DFT results

## Ca3Sn in P63/m
HSE06 hybrid DFT results
remark: doubtful: it includes the strain energy of another functional's geometry
formation enthalpy: -0.5 eV/atom

## Pt2Ag in P-3m1, (0001) surface, 14.0 Å film
r²SCAN+SOC results
density of electronic states g(E) within roughly 0.2 eV on either side of the Fermi level: 0.826 states/eV per atom

## In3GaAl4N8 in Cm
r²SCAN+rVV10 results
calculated largest gap near EF: 1.488 eV
calculated highest occupied to lowest unoccupied eigenvalue gap: 1.488 eV

## Sc₂AlP₃ in C222
HSE06 hybrid DFT results
volume per atom: 24 A^3/atom

## TaW2MoP4 in P-6m2, (11-20) surface, 4.8 Å film
r²SCAN+SOC results
density of electronic states g(E) within roughly 0.2 eV on either side of the Fermi level: 0.393 states/eV per atom

## Fe₃Ni₃Pt in I4mm
SevenNet-0 (machine-learned potential) results
volume per atom: 12 A^3/atom

## Ba4Bi2O in P21/m, neutral Bi vacancy (8-fold site), 28-atom cell, from the pure elements
r2SCAN meta-GGA results
E_form: 3.4 eV

## Sb₄Te₂Se in C2/m, V_Te⁰ center (site 1 of 2), 42-atom host supercell
B1WC results
remark: doubtful
calculated largest gap near EF: 0.312 eV
calculated highest occupied to lowest unoccupied eigenvalue gap: 0.312 eV

## Mn6CN2 in P-31m
r2SCAN meta-GGA results
net spin moment: 1.7 μB per atom

## InGa₅P₂As₄ in Cm, V_Ga⁰ center (site 4 of 5), relative to the pure elements, supercell of 36 atoms
OFR2 results
remark: doubtful: it includes the strain energy of another functional's geometry
E_form: 3.5 eV

## ordered In₀.₂Al₀.₈As₀.₂Sb₀.₈ in R3m, V_Sb⁰ center (site 2 of 4), 70-atom host supercell
r²SCAN+D3(BJ) results
remark: doubtful
cell spin magnetic moment: 0.452 μ_B
largest on-site spin moment: 0.069 μ_B

## NbW2MoCo8 in P3m1, neutral Mo-on-W antisite (next to 12 Co, 1 Nb and 3 W), 36-atom cell, from the pure elements
r2SCAN meta-GGA results
E_form: 0.0 eV

## BaCu2Si in R-3m, neutral Si-on-Cu antisite, 32-atom cell, from the pure elements
HSE06 hybrid DFT results
remark: doubtful: it includes the strain energy of another functional's geometry
E_form: 0.2 eV

## NbRh₅In₄ in P4/mmm, (110) facet, 8.6 Å thin film
HSE06 hybrid DFT results
density of electronic states g(E) within roughly 0.2 eV on either side of the Fermi level: 0.440 states/eV per atom

## Ca₂YAg in P4mm, (110) facet, 5.2 Å thin film
HSE06 hybrid DFT results
density of electronic states g(E) within roughly 0.2 eV on either side of the Fermi level: 0.698 states/eV per atom

## In₂GaSb₃ in C2/m
r2SCAN meta-GGA results
remark: doubtful: it relaxed to a cell whose proportions differ from the given one's by over 8%
K0: 41 GPa